Computed values

PBE0 run on PbSiP2 (space group R3m) finished: calculated minimum direct band gap = 1.966 eV